Simulation summary

According to PBEsol+DMFT, SrPd4O8 in R-3m (on the lattice of SrNi4O8) has a largest unscreened (instantaneous) d-shell local moment of 1.149 μ_B and a m*/m_band of 1.862.

At the PBEsol+DMFT level, Nb4W2CoNi in R-3m (+2% equibiaxial strain in (0001)) shows a largest unscreened (instantaneous) d-shell local moment of 1.738 μ_B.

According to PBEsol+DMFT, PdPtBi2O8 in P2/m (-1% equibiaxial strain in (100)) has a largest unscreened (instantaneous) d-shell local moment of 1.142 μ_B.